Simulation summary

With PBEsol on HSE06 geometries, we obtain for a complex of lithium at an interstitial site and substitutional zinc in Si (charge 0, spin 1/2, about C1 symmetry, nucleus: Si with 4 Si at 2.36 to 2.37 Å, 5.91 Å from the atom with the most spin) (remark: probably depends on the cell's size) a net unpaired spin inside the atomic Voronoi polyhedron of 0.026 electrons.
With HSE, we obtain for a complex of a niobium-on-hafnium substitution and a fluorine-on-oxygen substitution in monoclinic HfO<sub>2</sub> (space group P2<sub>1</sub>/c, No. 14) (charge -1, spin 1/2, on the O site with 3 Hf at a mean 2.08 Å, about C1 symmetry, nucleus: Hf with 7 O at 2.05 to 2.26 Å, 5.69 Å from the atom with the most spin) (remark: this charge is never the stable one) a net unpaired spin inside the atomic Voronoi polyhedron of -0.005 electrons and a d-orbital spin population in the atom's PAW sphere of -0.005 electrons.
Calculations on a complex of a zirconium-on-silicon substitution and a boron-on-silicon substitution in low quartz (SiO<sub>2</sub>) (charge 0, spin 1/2, about C1 symmetry, nucleus: Si with 4 O at 1.60 to 1.62 Å, 3.32 Å from the atom with the most spin) with HSE yield a net unpaired spin inside the atomic Voronoi polyhedron of 0.000 electrons.
With DD-PBE0 on HSE06 geometries, we obtain for a chromium-on-lanthanum substitution in hexagonal La<sub>2</sub>O<sub>3</sub> (space group P-3m1, No. 164) (charge 0, spin 3/2, about Cs symmetry, nucleus: La with 7 O at 2.37 to 2.78 Å, 3.9 Å from the atom with the most spin, mean of 2 alike) a net unpaired spin inside the atomic Voronoi polyhedron of 0.001 electrons.
With DD-PBE0 on HSE06 geometries, we obtain for a palladium-on-tin substitution in cassiterite (SnO<sub>2</sub>) (charge -1, spin 1/2, about C2h symmetry, nucleus: Sn with 6 O at 1.99 to 2.08 Å, 3.72 Å from the atom with the most spin, mean of 2 alike) a net unpaired spin inside the atomic Voronoi polyhedron of 0.003 electrons.
With DD-PBE0 on HSE06 geometries, we obtain for Ru on Ti's site in rutile TiO2 (space group P42/mnm) (charge +2, spin 1, about C2 symmetry, nucleus: Ru with 6 O at 1.80 to 2.07 Å, part of the defect and with the most spin) a net unpaired spin inside the atomic Voronoi polyhedron of 1.299 electrons.
Calculations on substitutional cadmium in Ge (at the measured lattice, charge 0, spin 1, about C3v symmetry, nucleus: Ge with 4 Ge at 2.45 Å, 6.12 Å from the atom with the most spin, mean of 6 alike) with DD-PBE0 on HSE06 geometries (remark: probably depends on the cell's size; sensitive to the k-mesh) yield a net unpaired spin inside the atomic Voronoi polyhedron of 0.017 electrons.
With PBEsol on HSE06 geometries, we obtain for a nickel-on-silicon substitution in zinc-blende SiC (3C polytype, charge 0, spin 1, about Cs symmetry, nucleus: Si with 4 C at 1.88 to 1.90 Å, 3.1 Å from the atom with the most spin, mean of 2 alike) a net unpaired spin inside the atomic Voronoi polyhedron of 0.013 electrons.
Calculations on a technetium-on-silicon substitution in β-Si<sub>3</sub>N<sub>4</sub> (charge +1, spin 1, about Cs symmetry, nucleus: Si with 4 N at 1.72 to 1.73 Å, 3.0 Å from the atom with the most spin, mean of 2 alike) with PBEsol on HSE06 geometries yield a net unpaired spin inside the atomic Voronoi polyhedron of 0.015 electrons.
Calculations on a complex of a lanthanum-on-zirconium substitution and a lanthanum-on-hafnium substitution in HfZrO<sub>4</sub> (space group Pc, No. 7) (polar orthorhombic phase, Hf and Zr in alternate (001) planes, charge -1, spin 1/2, about C1 symmetry, nucleus: La with 8 O at 2.21 to 3.02 Å, part of the defect, 4.71 Å from the atom with the most spin) with PBEsol on HSE06 geometries (remark: this charge is never the stable one; the defect's images may have set the spin's place) yield a net unpaired spin inside the atomic Voronoi polyhedron of 0.011 electrons.
With DD-PBE0 on HSE06 geometries, we obtain for a complex of a zirconium-on-gallium substitution and a lithium-on-gallium substitution in β-Ga<sub>2</sub>O<sub>3</sub> (charge +1, spin 1, on the Ga site with 4 O at a mean 1.84 Å and the Ga site with 6 O at a mean 2.00 Å, about C1 symmetry, nucleus: Zr with 6 O at 2.03 to 2.17 Å, part of the defect, 4.85 Å from the atom with the most spin) a net unpaired spin inside the atomic Voronoi polyhedron of 0.000 electrons.
Calculations on Cl on O's site next to F on O's site in α-Al2O3 (space group R-3c) (charge +1, spin 1/2, about C1 symmetry, nucleus: Al with 4 O at 1.77 to 2.01 Å and 1 Cl at 2.18 Å, 2.56 Å from the atom with the most spin) with HSE (remark: this charge is never the stable one) yield a net unpaired spin inside the atomic Voronoi polyhedron of 0.234 electrons, an integrated s spin density inside the atomic PAW sphere of 0.052 electrons, a p-orbital spin population in the atom's PAW sphere of 0.057 electrons and a d-orbital spin population in the atom's PAW sphere of 0.019 electrons.
Calculations on Ga on Si's site next to Ga on Si's site in zinc-blende SiGe (space group F-43m) (an ordered alloy, charge -1, spin 1/2, about C2v symmetry, nucleus: Si with 4 Ge at 2.39 to 2.41 Å, 4.58 Å from the atom with the most spin, mean of 4 alike) with r2SCAN on HSE06 geometries (remark: the cell is far too small for this state) yield a net unpaired spin inside the atomic Voronoi polyhedron of 0.004 electrons.
Calculations on a complex of an oxygen-site vacancy and a boron-on-silicon substitution in hafnon (HfSiO<sub>4</sub>) (charge +2, spin 1/2, about Cs symmetry, nucleus: Hf with 8 O at 2.10 to 2.31 Å, 4.07 Å from the atom with the most spin) with PBEsol on HSE06 geometries yield a net unpaired spin inside the atomic Voronoi polyhedron of 0.004 electrons.
Calculations on Os on Al's site in wurtzite AlN (space group P63mc) (charge +2, spin 1/2, about Cs symmetry, nucleus: Os with 4 N at 1.87 to 2.01 Å, part of the defect and with the most spin) with PBEsol on HSE06 geometries yield a net unpaired spin inside the atomic Voronoi polyhedron of 0.579 electrons.
With HSE, we obtain for a chlorine-on-oxygen substitution in cubic Y<sub>2</sub>O<sub>3</sub> (charge -1, spin 1, about C1 symmetry, nucleus: Y with 5 O at 2.17 to 2.38 Å and 1 Cl at 2.64 Å, 3.96 Å from the atom with the most spin) a net unpaired spin inside the atomic Voronoi polyhedron of 0.247 electrons, an integrated s spin density inside the atomic PAW sphere of 0.017 electrons, a p-orbital spin population in the atom's PAW sphere of 0.033 electrons, a d-orbital spin population in the atom's PAW sphere of 0.128 electrons and a N<sub>f</sub>↑ − N<sub>f</sub>↓ in the atom's PAW sphere of 0.003 electrons.
With DD-PBE0 on HSE06 geometries, we obtain for Si on In's site next to a vacancy of In in zinc-blende InP (space group F-43m) (charge -1, spin 1/2, about C1 symmetry, nucleus: Si with 4 P at 2.24 to 2.33 Å, part of the defect, 4.98 Å from the atom with the most spin) a net unpaired spin inside the atomic Voronoi polyhedron of 0.000 electrons.
Calculations on a complex of substitutional nitrogen and substitutional arsenic in C (space group Fd-3m, No. 227) (charge +1, spin 1/2, about Cs symmetry, nucleus: C with 4 C at 1.53 to 1.54 Å, 3.71 Å from the atom with the most spin, mean of 2 alike) with r2SCAN on HSE06 geometries yield a net unpaired spin inside the atomic Voronoi polyhedron of 0.011 electrons.
With r2SCAN on HSE06 geometries, we obtain for Fe on Ga's site next to Li on Ga's site in wurtzite GaN (space group P63mc) (charge -2, spin 5/2, about Cs symmetry, nucleus: Fe with 4 N at 1.88 to 2.02 Å, part of the defect and with the most spin) a net unpaired spin inside the atomic Voronoi polyhedron of 3.966 electrons.
With DD-PBE0 on HSE06 geometries, we obtain for a complex of an oxygen-on-arsenic substitution and a boron-on-gallium substitution in GaAs (charge 0, spin 1/2, about C3v symmetry, nucleus: Ga with 4 As at 2.44 to 2.49 Å, 3.9 Å from the atom with the most spin, mean of 6 alike) (remark: this charge is never the stable one) a net unpaired spin inside the atomic Voronoi polyhedron of 0.007 electrons.
With r2SCAN on HSE06 geometries, we obtain for an aluminum-on-silicon substitution in ZrSiO<sub>4</sub> (space group I4<sub>1</sub>/amd, No. 141) (charge 0, spin 1/2, about Cs symmetry, nucleus: Zr with 8 O at 2.07 to 2.30 Å, 2.22 Å from the atom with the most spin) (remark: a lower, rearranged state exists) a net unpaired spin inside the atomic Voronoi polyhedron of -0.012 electrons.